DFT results

r2SCAN+U+rVV10 gives FeMgBr4 [P-1] (temperature: 300) a four-phonon contribution to the total scattering rate of heat-carrying phonons at 300 K (BTE, r2SCAN+U) of 7.6 % and a Λ50 (r2SCAN+U phonon BTE, 300 K) of 13.1 nm. r2SCANh, of the electrons alone, at long wavelengths gives Zn2ScSbO6 [R3] a birefringence of 0.086 and a n of 2.003. r2SCAN meta-GGA predicts that the (100) surface of V3Re [Fm-3m] has a surface energy of 3.2 J/m^2. r2SCAN meta-GGA predicts that the corundum-type Nb2Mg4O9 (0001) surface has an ionization potential (IP) of 5.7 eV. r2SCAN meta-GGA gives FeB2 [Pnma] a density of 6.06 g/cm³, an energy relative to competing phases of 40 meV atom⁻¹ and a cohesive energy (E_coh) of 5.82 eV atom⁻¹. r2SCAN meta-GGA predicts that the NiTaGe (101) surface [Pnma] (treated as non-magnetic) has a workfunction of 4.7 eV. r2SCAN meta-GGA gives Fe8Mn3Si5 [Pm-3m] an enthalpy of formation of -0.2 eV atom⁻¹. r2SCAN+rVV10 predicts that Cu3Rh2 [R-3m] has an average volume per atom of 12 Å³ per atom. r2SCAN meta-GGA gives the alpha-WSi2 (101) surface a surface energy of 2.3 J/m^2. strained cells' levels (r2SCAN, without spin-orbit coupling) gives KGe [I41/acd] a deformation potential E_def of the valence band of 0.9 eV. BSE on r2SCAN gives InSiS3 [R-3] a S K-edge linear dichroism of 0.09 Mb and an E_CBM − E_peak for the first S K-edge XANES peak (BSE) of 0.1 eV. r2SCAN meta-GGA gives NdScI3 [C2/m] a r2SCAN electronic dielectric constant of 8.11. r2SCAN meta-GGA predicts that PuNi3-type Ni3Y has an enthalpy of formation of -0.3 eV atom⁻¹. r2SCAN+rVV10 predicts that Ge3Te4 [R-3m] has a phonon MFP at 50% of cumulative κL at 300 K from the Boltzmann transport equation with r2SCAN of 10.6 nm and a τ_4ph⁻¹/τ_tot⁻¹ for heat-carrying modes (r2SCAN-BTE, T = 300 K) of 10.0 %. r2SCAN meta-GGA gives Ru4Ti3Si [Im-3m] an enthalpy of formation of -0.9 eV atom⁻¹. r2SCAN0 predicts that AlScO3 perovskite has an enthalpy of formation of -3.7 eV atom⁻¹. r2SCAN meta-GGA gives HfTaN [P-3m1] an average volume per atom of 14 Å³ per atom. r2SCAN+rVV10 predicts that bixbyite In2O3 [Ia-3] has a calculated minimum direct band gap of 1.65 eV. In the lab, In2O3 (Ia-3) shows a band gap of 2.8 eV (cubic). r2SCAN meta-GGA gives Ag2InGaS4 [I-4] an average volume per atom of 23 Å³ per atom. Boltzmann equation in r2SCAN+rVV10, with S's mass set to 79 predicts that ordered Cd0.75Zn0.25S [I-42m] (temperature: 300, mass of: S, mass: 79.0) has a share of κ_lat due to interband phonon tunnelling at 300 K (r2SCAN, Boltzmann equation, mass substitution on one element) of 1.97 %, a r2SCAN BTE 4ph share of heat-carrying phonon scattering at T = 300 K with mass substitution on one element of 20.6 %, a Λ50 at 300 K (phonon BTE, r2SCAN, mass of one element changed) of 124.6 nm, an a-axis lattice thermal conductivity κ_lat at 300 K with mass substitution on one element (r2SCAN, phonon BTE) of 6.15 W/mK, a phonon thermal conductivity along the b axis at T = 300 K from r²SCAN Boltzmann transport calculations with the mass of one atomic species modified of 6.15 W/mK and a c-axis lattice thermal conductivity at 300 K from the Boltzmann transport equation in r2SCAN with the atomic mass of one element altered of 5.62 W/mK. DFT (PBEsol) predicts that AlTi2V2N3 [P63/mmc] has a density of 5.29 g/cm³, an energy relative to competing phases of 8 meV atom⁻¹ and a Fermi-level density of states of 0.55 per eV per atom. HSE06 hybrid DFT gives PbAg2O2 [C2/c] a calculated minimum direct band gap of 2.65 eV and a calculated electronic band gap Eg with SOC included of 2.18 eV. r2SCAN with independent particles and HSE06's gap, where absorption reaches 1 per μm gives Sb2S3 [Pnma] a photon energy at α = 1 × 10⁴ cm⁻¹ of 1.88 eV. r2SCAN meta-GGA gives Ti8ON7 [Fm-3m] a resistivity scaling figure of merit ρ0 × λ of 11.4 10⁻¹⁶ Ω m², a resistivity times electron mean free path along the axis where the product is smallest of 11.4 10⁻¹⁶ Ω m², a (ρλ)_max (worst axis) of 11.4 10⁻¹⁶ Ω m² and a current spin polarization P (majority minus minority) of 0.00 %.